With r2SCAN+D3(BJ), we obtain for C6H14AgN4O12 (P-1) an atomic volume of 9 A^3/atom.
With LDA, we obtain for In2AlSb2As (P3m1) an atomic volume of 30 A^3/atom.